Simulation summary

formula  symmetry  lab value  theory  remark  formation energy from the elements [eV atom⁻¹]
ordered Mg0.5Cd0.25Zn0.25Se0.5S0.5  C2  -  DFT (r2SCAN)  -  -1.20
intermetallic FePt2Pd  P4/mmm  -  r2SCAN-L  not the ground state  -0.20
D019 WIr3  -  -  DFT (PBEsol)  -  -0.36
intermetallic HfAuZn  P-6m2  -  hybrid DFT (HSE06)  doubtful: it includes the strain energy of another functional's geometry  -0.36
PbCdSn2Te3Se  Pmmm  -  hybrid DFT (HSE06)  -  -0.37
LiSe8  C2  -  DFT (PBEsol)  -  -0.08
bismuth(III) phosphate  Cmcm  BiPO4 (monoclinic, P21/c): formation enthalpy = -1173 kJ/mol, or -2.026 eV/atom  DFT (PBEsol)  -  -2.01
barium zinc silicide (BaZn2Si)  R-3m  -  DFT-LDA  -  -0.19
HfSi3C4  Amm2  -  PET-OMAD-S (machine-learned potential)  -  -0.04
tantalum germanide (Ta5Ge)  Cmmm  -  r2SCAN+SOC  -  -0.12
Ga4NP2As  I-42m  -  DFT (r2SCAN)  -  -0.43
potassium indium oxide (KInO2)  P63/mmc  -  N12  -  -1.54
Tl4As3Bi  P-43m  -  DFT (PBEsol)  -  0.20
ZrMo3CN  Imm2  -  hybrid DFT (HSE06)  doubtful: it includes the strain energy of another functional's geometry  -0.37
V6CN2  P312  -  BEEF-vdW  -  -0.78
WVSiGe  Pmm2  -  r2SCAN+rVV10  doubtful: it includes the strain energy of another functional's geometry  -0.04